We ran r2SCAN on AlRhTiMg (F-43m) and found that its one-dimensional rms displacement of Mg atoms at 298 K is 0.085 Å, its one-dimensional rms displacement of Ti atoms at 298 K is 0.070 Å, its one-dimensional rms displacement of Rh atoms at 298 K is 0.070 Å and its one-dimensional rms displacement of Al atoms at 298 K is 0.077 Å.